Calculated properties

DFT (r2SCAN) run on Sm4Si2O7Se3 (I41/amd) finished: m_h (∥ ab) = 1.2 m_0, m_h* (∥ c) = 0.84 m_0
r2SCAN+U run on V4O9 (Cmmm, #65) finished: m_h* along a = 0.96 m_0, hole effective mass along the b axis = 2.2 m_0, m_h* (∥ c) = 26 m_0
r2SCAN+U+rVV10 run on TlAgMnI4 (I-4, #82) finished: m_h (∥ ab) = 3.1 m_0, m_h* (∥ c) = 29 m_0
r2SCAN+rVV10 run on RbAuUSe2S (C2/m, #12) finished: hole effective mass along the b axis = 2.4 m_0
DFT (r2SCAN) run on SrGe2F11 (Ima2, #46) finished: m_h* along a = 2.5 m_0, m_h* (∥ c) = 9.1 m_0, hole effective mass along the b axis = 9.2 m_0
r2SCAN+U run on CrSnF4 (C2/c, #15) finished: m_h at 13° to [001] = 2.5 m_0, hole effective mass along the b axis = 7.0 m_0, m_h* (13° from a*) = 11 m_0
r2SCAN+rVV10 run on Tb2Te3 (Fddd, #70) finished: hole effective mass along the b axis = 0.47 m_0, m_h* along a = 0.48 m_0, m_h* (∥ c) = 0.49 m_0
r2SCAN+rVV10 run on RaHBr (P4/nmm) finished: m_h (∥ ab) = 5.9 m_0, m_h* (∥ c) = 0.54 m_0